Formula & Space group & Case & Theory & Result \\
\hline
Ca2B6O11(0 0 1) surface & P2_1/c & terminated by BO (out of BO2) over B, O (out of BO2), O, BO, BO, CaO2, 2 O, BO, Ca, BO, BO, Ca, BO, 2 O, CaO2, BO, BO, O and BO2 & DFT (r2SCAN) & change in distance of the outermost O atoms from the slab midplane on relaxation -0.39 angstrom; change in distance of the outermost B atoms from the slab midplane on relaxation -0.64 angstrom \\
C14H8AgN5(1 1 0) surface & C2/c & terminated by Ag over N, H and N & r²SCAN+rVV10 & change in distance of the outermost Ag atoms from the slab midplane on relaxation -0.65 angstrom \\
MnPO4 & Pnma & (010) surface, ending in O over MnPO2 & r²SCAN+U & occupied surface-state energy relative to the VBM 0.18 eV; half the trace of the surface stress tensor (tensile positive) 0.2 N/m \\
C8H4ClN2OTl(0 1 2) surface & P2_1/c & terminated by H over 2 H (out of TlH2), Tl (out of TlH2) and C & r²SCAN+rVV10 & computed band gap at the surface 2.07 eV \\